Simulation summary

At the HSE06 level, the neutral point defect H<sub>i</sub> in Mo<sub>12</sub>Ir<sub>2</sub>PtAl in Pmm2 (32-atom cell) shows a density of states within about 0.4 eV of the Fermi energy of 0.658 states/eV per atom.

At the r2SCAN+SOC level, AgAuCu<sub>4</sub>Ga<sub>2</sub>Te<sub>8</sub> in Imm2 shows a density of states within about 0.4 eV of the Fermi energy of 0.446 states/eV per atom.

According to r2SCAN, a neutral H interstitial in Ta8Mo in I4/mmm (27-atom cell) has a density of states within about 0.4 eV of the Fermi energy of 1.091 states/eV per atom.

According to optB88-vdW, Hf<sub>2</sub>Ti<sub>3</sub>Ge<sub>4</sub> in P2<sub>1</sub>/c has a density of states within about 0.4 eV of the Fermi energy of 0.623 states/eV per atom.

According to rev-vdW-DF2, the point defect Al<sub>Ga</sub> in CoGaSn in F-43m (1 in 8) has a density of states within about 0.4 eV of the Fermi energy of 0.715 states/eV per atom.

At the HSE06 level, Y substituting for Ba in Ba2SrInO in P4/mmm (1 in 12) shows a density of states within about 0.4 eV of the Fermi energy of 0.475 states/eV per atom.

According to LDA, TaVSi in Pnma has a density of states within about 0.4 eV of the Fermi energy of 0.457 states/eV per atom.

At the MS-PBEl level, the (0001) surface of Co<sub>2</sub>Se<sub>3</sub> in R-3c (7.7 Å film) shows a density of states within about 0.4 eV of the Fermi energy of 0.366 states/eV per atom.

At the GAM level, the neutral point defect V<sub>Ag</sub> in AgCu<sub>3</sub>Al<sub>2</sub> in P3m1 (54-atom cell) shows a density of states within about 0.4 eV of the Fermi energy of 0.287 states/eV per atom.

At the HSE06 level, a neutral Y vacancy in YCu3O4 in Pm-3n (32-atom cell) shows a density of states within about 0.4 eV of the Fermi energy of 0.346 states/eV per atom.

According to BEEF-vdW, Sr<sub>4</sub>CaB<sub>3</sub>PN<sub>5</sub> in Pm (middle pair) has a density of states within about 0.4 eV of the Fermi energy of 0.046 states/eV per atom.

According to HSE06, Zr substituting for Hf in Hf3Zn3N in Fd-3m (1 in 12) has a density of states within about 0.4 eV of the Fermi energy of 0.494 states/eV per atom.